1. amorphous SiO2, one H2 molecule, at one cell's bottleneck, in a ring of 7 Si and 7 O atoms, centred 2.05 Å from the nearest atom of the undisturbed glass, closest contact H to O 2.40 Å: r2SCAN+rVV10 (remark: a learned potential made the glass) length of the hop over the barrier 5.0 Å, largest net move of an atom of the glass in the hop over the barrier 0.1 Å, barrier of that single hop from its shallower side (at coarser settings) 0.27 eV, barrier of that single hop from its deeper side (at coarser settings) 0.37 eV